Calculated properties

1. SiH$_2$Cl on NiSi(111) (Ni/Si termination) precovered by N,N′-diisopropylacetamidinate at 1.3 per nm², 1.54 nm² cell, iPr-amd: N,N'-diisopropylacetamidinate: optB88-vdW//rev-vdW-DF2 (remark: the same calculation in rev-vdW-DF2 missed its lab check on clean surfaces) formation energy (against SiH4(g), HCl(g) and H2(g)) -1.78 eV
2. CHCC adsorbate on D0₂₃-type ZrAl$_3$(110), Al termination: RPBE//rev-vdW-DF2 (remark: the same calculation in rev-vdW-DF2 missed its lab check) formation energy (against CH4(g) and H2(g)) 5.06 eV
3. CH$_2$* on hfac-precovered Ru(0001) (1.3 hfac/nm²), 1.59 nm² cell, hfac: hexafluoroacetylacetonate: rev-vdW-DF2 (remark: this method missed its lab check on clean surfaces) formation energy (against CH4(g) and H2(g)) 0.35 eV
4. missing Si atom near the SiO$_2$/4H-SiC(11$\bar{2}$0) interface, 6.8 Å into the 4H-SiC from interface 1, at a site bonded to 4 C, Fermi level at the VBM of 4H-SiC, against Si: r2SCAN (remark: one site in one model; not checked against measurements) formation energy (charge -1) 8.52 eV, formation energy (charge -2) 10.63 eV, formation energy (charge -3) 13.13 eV, formation energy (charge -4) 16.07 eV
5. near-interface Ga vacancy, SiO$_2$ on the polar faces of Al$_{0.25}$Ga$_{0.75}$N, 3.9 Å into the Al0.25Ga0.75N from interface 2, the N face, (000-1), of Al0.25Ga0.75N against SiO2, at a site bonded to 4 N, Fermi level at the VBM of Al0.25Ga0.75N, against α-Ga: HSE06 (remark: one site in one model; the defect moves or rebonds away from this site; a hybrid's energy for a metal is a doubtful reference; not checked against measurements) formation energy (charge +2) 4.90 eV
6. CH2OH adsorbed on Ir(211) precovered with 12.8 F per nm², 1.09 nm² cell: optB88-vdW//rev-vdW-DF2 (remark: the same calculation in rev-vdW-DF2 missed its lab check on clean surfaces) formation energy (against CH4(g), H2O(g) and H2(g)) 0.02 eV
7. SiH2CH3 adsorbed on Ni-terminated δ-Ni2Si(100) (axes b < a < c) precovered with 22.9 Ni per nm², cell cross-section 1.05 nm^2: RPBE//rev-vdW-DF2 (remark: the same calculation in rev-vdW-DF2 missed its lab check on clean surfaces) formation energy (against CH4(g), SiH4(g) and H2(g)) -1.34 eV, change in adsorption energy from the clean surface (positive if weaker) -0.40 eV
8. SiH2CH3 adsorbed on Si-terminated IrSi(011) (axes b < a < c) precovered with 19.1 Ir per nm², 1.57 nm² cell: r2SCAN+rVV10//rev-vdW-DF2 (remark: the same calculation in rev-vdW-DF2 missed its lab check on clean surfaces; an adsorbed state may be short-lived) formation energy (against CH4(g), SiH4(g) and H2(g)) -1.39 eV, change in adsorption energy from the clean surface (positive if weaker) 0.19 eV
9. Al(Me-amd)(CH3) adsorbed on Al/Cu-terminated η2-CuAl(001) (axes b < c < a), Me-amd: N,N'-dimethylacetamidinate: optB88-vdW//rev-vdW-DF2 (remark: the same calculation in rev-vdW-DF2 missed its lab check) formation energy (against Al(s), CH4(g), NH3(g) and H2(g)) 1.51 eV
10. CH$_2$CHCH on Rh(100): rev-vdW-DF2 (remark: this method missed its lab check) formation energy (against CH4(g) and H2(g)) 1.89 eV
11. an O vacancy near the interface of Al2O3 on In-terminated InAs(001), 4.5 Å into the amorphous Al2O3 from interface 2, the lower cation-terminated (001) face of InAs against Al2O3, at a site bonded to 3 Al, Fermi level at the VBM of InAs, against O2 molecules: HISS (remark: one site in one model; includes a wider rearrangement of the stack; a nearby site is lower; a lower state of another sort isn't counted; a lower structure may be missing; not checked against measurements) formation energy (charge +2) 2.56 eV
12. vacant O site near the interface of the ZrO$_2$/SiO$_2$ stack on the (001) face of Si, 2.8 Å into the amorphous ZrO2 from interface 3, the second interface of SiO2 with ZrO2, at a site bonded to 4 Zr, Fermi level at the VBM of Si, against O2 molecules: HSE06 (remark: one site in one model; the defect moves or rebonds away from this site; a lower structure may be missing; not checked against measurements) formation energy (charge +2) 4.47 eV